First-principles data

Formula; Symmetry; Theory; Result
Ni3AuO; Pm-3m, no. 221; SOGGA; formation enthalpy -0.21 eV per atom
Ba2Pt2Pd2As3; I-4m2, no. 119; r²SCAN; cell volume per atom 22.1 Å^3/atom